The etch step (*O)2SiF2 + HF(g) + HF(g) → (*O)SiF3 + *OH + HF(g) (HF breaking the Si-O back bond, with a second HF as the proton's relay) on amorphous SiO2 with 4.1 F per nm² (at the Si that starts bonded to F at 1.56, F at 1.58, O at 1.60 and O at 1.61 Å, whose 1.61 Å bond breaks, 1.45 nm² cell) was studied in HSE06-D3(BJ)//r2SCAN+rVV10 with a CCSD(T) cluster correction (remark: r2SCAN+rVV10 missed its lab check on barriers; one patch of a glass that a learned potential made; one site of one small amorphous model; the surface is metastable, as it has a lower form), where its TS energy relative to isolated reactants equals 0.35 eV and its E(TS) − E(adsorbed products) equals 1.10 eV.